Q: What does TASK give for V_O near the interface of orthorhombic HfO2 with its (100) face on amorphous SiO2 (3.0 Å inside o-HfO2 from interface #2, site with 4 Hf neighbours) (remark: one site in one model; shallow levels aren't counted; the defect moves or rebonds away from this site; a nearby site is lower; a lower state of another sort isn't counted)?
A: The preferred charge state with EF at the top of the valence band of orthorhombic HfO2 is 2 e and the stable charge state with the Fermi level at the CBM of orthorhombic HfO2 is -2 e.